tetragonal TiNi2Si3 [I4/mmm, tetragonal] by DFT (r2SCAN) → dNN(Ni–Si) 2.17 angstrom, dNN(Ti–Si) 2.82 angstrom